Computed values

- magnesium hafnium hydride MgHfH4 (P4/mmm): PBEsol electron-phonon resistivity at 300 K 18 μΩ cm
- PdPtSn4 intermetallic (P4/mmm): r2SCAN electron-phonon resistivity at 300 K 12 μΩ cm